Calculated properties

At the r2SCAN+U level, MnOF (#12) (300 K) shows a median group velocity of heat-carrying phonons along the direction of highest thermal conductivity of 3.2 km s⁻¹ and a median phonon scattering time for heat-carrying modes in the direction of best heat conduction of 5.7 ps.

At the r2SCAN level, PdTiO4 (Cmmm) (at 300 K) shows a median group velocity of heat-carrying phonons along the direction of highest thermal conductivity of 3.7 km s⁻¹ and a median phonon scattering time for heat-carrying modes in the direction of best heat conduction of 5.6 ps.

According to r2SCAN+rVV10, K₂HgSnSe₄ (#121) (300 K) has a median group velocity of heat-carrying phonons along the direction of lowest thermal conductivity of 1.0 km s⁻¹ and a median τph (heat carriers, lowest-κ direction) of 17 ps.

According to r2SCAN+rVV10, In₂AlAsSe₃ (#8) (600 K) has a median group velocity of heat-carrying phonons along the direction of lowest thermal conductivity of 1.3 km s⁻¹ and a median τph (heat carriers, lowest-κ direction) of 16 ps.

At the r2SCAN+rVV10 level, TlGaTe₂ (#140) (300 K) shows a median group velocity of heat-carrying phonons along the direction of highest thermal conductivity of 1.3 km s⁻¹ and a median phonon scattering time for heat-carrying modes in the direction of best heat conduction of 3.1 ps.

According to r2SCAN+U, CaMn3O(PO4)3 (P21/m) (at 300 K) has a median group velocity of heat-carrying phonons along the direction of lowest thermal conductivity of 2.1 km s⁻¹ and a median τph (heat carriers, lowest-κ direction) of 4.1 ps.

According to r2SCAN, BaTa₂O₆ (#55) (600 K) has a median group velocity of heat-carrying phonons along the direction of lowest thermal conductivity of 1.7 km s⁻¹ and a median τph (heat carriers, lowest-κ direction) of 3.1 ps.

According to r2SCAN, AuGeAs (C2) (at 600 K) has a median group velocity of heat-carrying phonons along the direction of highest thermal conductivity of 1.5 km s⁻¹ and a median phonon scattering time for heat-carrying modes in the direction of best heat conduction of 32 ps.

According to r2SCAN+U, NiAu2GaO6 (C2/c) (at 300 K) has a median group velocity of heat-carrying phonons along the direction of lowest thermal conductivity of 1.6 km s⁻¹ and a median τph (heat carriers, lowest-κ direction) of 19 ps.

According to r2SCAN, BaSm₂O₄ (#62) (300 K) has a median group velocity of heat-carrying phonons along the direction of highest thermal conductivity of 1.9 km s⁻¹ and a median phonon scattering time for heat-carrying modes in the direction of best heat conduction of 5.3 ps.

According to r2SCAN, CuAl₃P₂Se₂ (#115) (600 K) has a median group velocity of heat-carrying phonons along the direction of lowest thermal conductivity of 2.8 km s⁻¹ and a median τph (heat carriers, lowest-κ direction) of 45 ps.

According to r2SCAN+rVV10, PaOBr₃ (#12) (300 K) has a median group velocity of heat-carrying phonons along the direction of highest thermal conductivity of 2.3 km s⁻¹ and a median phonon scattering time for heat-carrying modes in the direction of best heat conduction of 1.6 ps.